r²SCAN gives interstitial H at the Σ3 (111)[1-10] symmetric tilt grain boundary in diamond-cubic Si (most stable site, charge -1, one solute atom per 1.16 nm²) (remark: no finite-size charge correction) a solute-to-nearest-Si distance for the H solute of 1.70 angstrom, a Bader charge of the hydrogen solute of -0.57 e and a Voronoi volume of the H solute of 14.4 Å3.